Simulation summary

r2SCAN+rVV10 predicts that a rearranged form of fluorinated monoclinic ZrO2(-111), with F, after adsorbing 4.5 HF per nm² (1.33 nm² cell) (remark: a rebuilt layer, which a real surface needn't reach; from a provisional projection) has a mean ICOHP of the intact back bonds to F before the modification (lifted surface Zr bonded to 2 F of the added atoms) of -2.97 eV and a mean ICOHP of the intact back bonds to F after the modification (lifted surface Zr bonded to 2 F of the added atoms) of -3.38 eV.